Computed values

[DFT-PBEsol] Y₂SiWO₈ (I4̄), ε_[001] = +0.5%, uniaxial: lattice constant a = 5.023 Å, lattice parameter c = 10.94 Å, density = 6.229 g cm⁻³, average nearest-neighbor distance = 1.830 Å, minimum distance from Y to its nearest neighbors = 2.267 Å, longest center-to-vertex distance in the Y coordination polyhedron = 2.427 Å
[DFT-PBEsol] BiSbTe₃, 2D sheet: lattice constant a = 4.290 Å, average nearest-neighbor distance = 3.039 Å, distance between the outermost atomic planes = 7.431 Å, minimum distance from Sb to its nearest neighbors = 2.989 Å, longest center-to-vertex distance in the Sb coordination polyhedron = 3.147 Å
[DFT-PBE] Pr₂Fe₂Pt₆P (Amm2): lattice constant a = 4.291 Å, unit-cell edge length b = 17.99 Å, lattice parameter c = 5.155 Å
[r²SCAN+D3(BJ)] WMo₂VS₈ (Imm2): lattice constant a = 3.168 Å, unit-cell edge length b = 24.34 Å, lattice parameter c = 5.494 Å, density = 5.354 g cm⁻³, average nearest-neighbor distance = 2.378 Å, minimum distance from W to its nearest neighbors = 2.377 Å